DFT results

According to optB88-vdW//rev-vdW-DF2, the surface reaction PtCl2(CO)2(ads) + SiH3(ads) → PtCl(CO)2(ads) + SiH3Cl(ads) on Si-terminated PtSi(011) (lattice parameters b < a < c) (remark: this method puts whole depositions too far uphill; a pose with a barely broken bond is lower; a bond is so stretched that an adsorbate may be little more than its pieces) has an energy of reaction with all species adsorbed separately of 0.05 eV.

At the harmonic transition-state theory on RPBE//rev-vdW-DF2 level, the reaction AlBr2* → AlBr* + Br* on Al-terminated Al3Ta(110) shows a log10 kf(200 °C) in s⁻¹ of 7.0, a log10 kf(300 °C) in s⁻¹ of 7.9 and a log10 kf(400 °C) in s⁻¹ of 8.6.